Calculations on rhombohedral magnesium mercury telluride MgHg₄Te₅(010) (R3m) (d_slab = 4.6 Å) with r²SCAN yield an electron affinity χ of 3.55 eV.

Calculations on the (110) surface of Sc5Al3 (P4/mmm) (11.0 Å film) with HSE (remark: doubtful: it includes the strain energy of another functional's geometry) yield an E_surf of 1.30 J/m2.

With MACE-MPA-0 (machine-learned potential), we obtain for the (110) surface of CoPtSi (F-43m) (5.8 Å film) an E_surf of 1.74 J/m2.

Calculations on trigonal rubidium rhodium fluoride Rb₃RhF₆ (P-3m1) with GGA-PBEsol yield a shear modulus (VRH average) of 8.29 GPa, an isotropic Young's modulus in the Voigt–Reuss–Hill (VRH) scheme of 20.50 GPa, an elastic stiffness constant C11 of 23.45 GPa, an elastic stiffness constant C12 of 6.13 GPa, an elastic stiffness constant C13 of 5.18 GPa and an elastic stiffness constant C33 of 39.53 GPa.

With HSEsol, we obtain for a (001)-oriented surface of cubic CoPSe (cobalt phosphoselenide) (P2₁3) (d_slab = 11.0 Å) an ionization potential of 5.63 eV.

With MS1, we obtain for Br substituting for S (next to 2 Th) in Cs2ThH2S4 (P-1) (1 in 16) (remark: doubtful) a total spin moment ms of the cell of 0.998 μ_B.

Calculations on hexagonal titanium molybdenum tantalum sulfide TiMo₂TaS₈ (P-6m2) with rVV10 yield a near-Fermi-level density of states (DOS, window half-width ≈ 0.4 eV) of 0.329 states/eV per atom, a shear modulus (VRH average) of 27.81 GPa, an isotropic Young's modulus in the Voigt–Reuss–Hill (VRH) scheme of 71.31 GPa, an elastic stiffness constant C11 of 183.0 GPa, an elastic stiffness constant C12 of 58.85 GPa and an elastic stiffness constant C13 of 11.27 GPa.

Calculations on the (001) surface of Li2O (Pnma) (14.6 Å film) with WC yield a calculated lowest direct bandgap of 2.800 eV.

With PET-MAD-S 1.6 (machine-learned potential), we obtain for a neutral missing Mo atom (v_Mo) (site 1 of 2) in trigonal tantalum niobium molybdenum phosphide Ta₃Nb₂Mo₂P₇ (P3m1) (42-atom host supercell, chemical potentials taken from the elemental phases) a defect formation energy of 1.95 eV.

Calculations on tetragonal iron aluminum germanide FeAlGe(001) (P4/nmm) (d_slab = 10.9 Å) with GGA-PBEsol yield a calculated electronic band gap of 0.00 eV.

Calculations on orthorhombic Cr-Pd-Ag-Au compound CrPdAgAu (Pmmm) with PBEsol+DMFT yield a largest long-lived d-shell local moment in the paramagnetic state of 4.490 μ_B and an instantaneous d-shell moment (maximum over sites) of 4.551 μ_B.

With r²SCAN, we obtain for Ag incorporated on the Au sublattice (Ag_Au) in trigonal Pd-Au-In compound Pd₂Au₃In₃ (P31m) (substitution level 1/9) a near-Fermi-level density of states (DOS, window half-width ≈ 0.4 eV) of 0.225 states/eV per atom.

With HSE, we obtain for orthorhombic Ir-Ni-Ga compound Ir₂Ni₅Ga(110) (Fmmm) (d_slab = 10.4 Å) (remark: doubtful: it includes the strain energy of another functional's geometry) an E_surf of 1.97 J/m2.

Calculations on Zr incorporated on the Sc sublattice (Zr_Sc) in monoclinic ScO₂ (scandium dioxide) (C2/m) (substitution level 1/8) with LAK yield a total spin moment ms of the cell of 1 μ_B and a largest on-site spin moment of 0.232 μ_B.

Calculations on Hf substituting for Y in Mg2YAg (Cmcm) (1 in 8) with r²SCAN yield a substitution energy of 1.57 eV.

Calculations on tetragonal barium zirconium nitride BaZrN₂(100) (P4/nmm) (d_slab = 10.3 Å) with HSE yield an electron affinity χ of 1.19 eV.

Calculations on cubic iron arsenide Fe₃As(111) (Pm-3m) (d_slab = 6.2 Å) with LDA yield a near-Fermi-level density of states (DOS, window half-width ≈ 0.2 eV) of 1.046 states/eV per atom, a spin polarization around the Fermi energy of -27.03 %, a largest on-site spin moment of 2.025 μ_B, a magnetocrystalline anisotropy energy (positive for an easy axis) of 0.079 meV atom⁻¹, a MAE per unit area of the film (positive for easy axis) of 0.714 mJ/m² and an orbital moment of the most magnetic element of 0.049 μ_B.

Calculations on rhombohedral Ba-Ir-Ni-Zn compound BaIrNiZn (R3m) with GGA-PBEsol yield a formation energy per atom of -0.16 eV per atom.

Calculations on a neutral missing As atom (v_As) (site 1 of 7) in monoclinic Al₄Ga₄As₇Sb (Cm) (32-atom host supercell, chemical potentials taken from the elemental phases) with r2SCAN+rVV10 (remark: doubtful: it includes the strain energy of another functional's geometry) yield a defect formation energy of 3.54 eV.

Calculations on a neutral missing Se atom (Va_Se) (3-fold site) in monoclinic V₂PdS₂Se₄ (C2/m) (27-atom host supercell, chemical potentials taken from the elemental phases) with SCAN+rVV10 (remark: doubtful: it includes the strain energy of another functional's geometry) yield a defect formation energy of 1.59 eV.

With PBEsol+DMFT, we obtain for tetragonal silver copper manganese selenide AgCu₂MnSe₄ (I-42m) a largest long-lived d-shell local moment in the paramagnetic state of 3.492 μ_B and an instantaneous d-shell moment (maximum over sites) of 3.721 μ_B.

Calculations on alpha-triniobium octabromide with r2SCAN+D3(BJ) yield a formation energy per atom of -1.30 eV per atom.

With GGA-PBEsol, we obtain for the (100) surface of YNiAl2 (Cmmm) (6.2 Å film) a calculated electronic band gap of 0.00 eV.

With HISS, we obtain for Mn2FeCoN4 (I-4) a near-Fermi-level density of states (DOS, window half-width ≈ 0.4 eV) of 0.323 states/eV per atom.